1. AgBC4N4 (space group P-43m), Al substituting for N, 1 in 16: DFT-PBEsol M_tot per cell 2 Bohr magnetons, maximum site-projected spin moment 0.746 Bohr magnetons
2. BaV3O8 (space group P2_1/m), S on the O site (S(O)) (site 3 of 6), sublattice concentration 1/32: DFT-PBEsol M_tot per cell 4 Bohr magnetons, maximum site-projected spin moment 0.607 Bohr magnetons
3. ScAl2GaO6 (space group R3), Sn on the Al site (Sn(Al)) (site 2 of 2), sublattice concentration 1/8: DFT-PBEsol M_tot per cell 0.925 Bohr magnetons, maximum site-projected spin moment 0.292 Bohr magnetons
4. SrB2PbO6 (space group R-3), neutral Sr-site vacancy (V(Sr)), 40-atom simulation cell: DFT-PBEsol M_tot per cell 2 Bohr magnetons, maximum site-projected spin moment 0.111 Bohr magnetons
5. tetragonal rutile tin dioxide, As on the O site (As(O)), x_As = 6.25%: DFT (LDA) M_tot per cell 0.926 Bohr magnetons, maximum site-projected spin moment 0.524 Bohr magnetons
6. β-As2Te3 (space group R-3m), Cr substituting for Te (3-fold site), 1 in 21: SOGGA (remark: doubtful: the moment doesn't fit the electron count, so bands are partly filled on this k-mesh) M_tot per cell 3.193 Bohr magnetons, maximum site-projected spin moment 3.156 Bohr magnetons
7. magnesium orthovanadate (Mg3V2O8) (space group Cmce), Ge on the vanadium site (Ge(V)), sublattice concentration 1/4: N12 M_tot per cell 1 Bohr magnetons, maximum site-projected spin moment 0.284 Bohr magnetons
8. Cs2CuMnCl6 (space group I4/mmm), neutral Cl-site vacancy (V(Cl)) (next to 1 Mn), 30-atom simulation cell: DFT-r2SCAN (remark: doubtful) M_tot per cell 13 Bohr magnetons
9. AgNCO (space group P2_1/m), Be on the N site (Be(N)), sublattice concentration 1/12: r2SCAN+D3(BJ) M_tot per cell 1 Bohr magnetons, maximum site-projected spin moment 0.083 Bohr magnetons
10. RbNa2AcI6 (space group R3), Ba on the Ac site (Ba(Ac)), sublattice concentration 1/4: DFT-r2SCAN M_tot per cell 1 Bohr magnetons, maximum site-projected spin moment 0.180 Bohr magnetons
11. beta-silicon nitride, Cd on the Si site (Cd(Si)), sublattice concentration 1/18: HLE16 M_tot per cell 1.999 Bohr magnetons, maximum site-projected spin moment 0.587 Bohr magnetons
12. 4H-tin disulfide, Au on the Sn site (Au(Sn)), sublattice concentration 1/18: DFT-r2SCAN M_tot per cell 1 Bohr magnetons, maximum site-projected spin moment 0.256 Bohr magnetons
13. half-Heusler TiPtGe (space group F-43m), Sc on the Pt site (Sc(Pt)), sublattice concentration 1/8: DFT-PBEsol M_tot per cell 3 Bohr magnetons, maximum site-projected spin moment 0.482 Bohr magnetons
14. Th2S2SeH2, Bi on the Se site (Bi(Se)) in a sheet, sublattice concentration 1/4: r2SCAN+D4 M_tot per cell 1 Bohr magnetons, maximum site-projected spin moment 0.395 Bohr magnetons
15. In4AlP2As3 (space group Cm), neutral In-site vacancy (V(In)) (site 1 of 4), 30-atom simulation cell: DFT-r2SCAN (remark: doubtful: the moment doesn't fit the electron count, so bands are partly filled on this k-mesh) M_tot per cell 2.07 Bohr magnetons, maximum site-projected spin moment 0.352 Bohr magnetons
16. SrNi6P2 (space group P4/mmm), neutral interstitial Ni (Ni(i)), 36-atom simulation cell: DFT-PBEsol (remark: doubtful) M_tot per cell 1.239 Bohr magnetons